Simulation summary

compound, method, remark, result
amorphous Ti61Bi18Ta11Al10 oxide, r²SCAN+rVV10, a learned potential made the glass, ρ 5.478 g cm⁻³; E-modulus 95.1 GPa; average cation coordination number 5.56; avg. bond length 2.013 Å; formation energy relative to the pure elements -2.95 eV per atom
amorphous N50Si50 (mass density 3.029 g cm⁻³), r²SCAN with HSE06's shift, a learned potential made the glass; this method failed a lab check: refractive index, refractive index at 633 nm 2.582
amorphous Si15Se85, r2SCAN, a learned potential made the glass, zero-frequency dielectric constant 6.86
amorphous Zn56In23Sn21 oxide, r²SCAN with HSE06's shift, a learned potential made the glass, refractive index at 633 nm 2.111
amorphous Zn42Sn27W18Si13 oxide, r²SCAN with HSE06's shift, a learned potential made the glass, calculated optical band gap (Tauc) 3.72 eV; refractive index at 633 nm 1.932
amorphous Si0.65Al0.21Zr0.14O0.74N0.77, r2SCAN, a learned potential made the glass, zero-frequency dielectric constant 9.01
amorphous Si92H8 (mass density 2.230 g cm⁻³), r²SCAN+rVV10, a learned potential made the glass, E-modulus 105 GPa; avg. bond length 2.353 Å; formation energy relative to the pure elements 0.261 eV per atom; pressure (−Tr(σ)/3) 0.35 GPa
amorphous 87.6ZrO2–12.4Nb2O5 (mol%), r2SCAN, a learned potential made the glass, zero-frequency dielectric constant 22.3